Calculations on a single Ag atom adsorbed at the B step edge (triangular microfacet) of Au(111) with DFT (PBEsol) (remark: the same calculation in r2SCAN+rVV10 missed its lab check on metal adatoms) yield an adsorption energy of the adatom attached to the step from the lower terrace, free-atom reference (negative = bound) of -3.015 eV.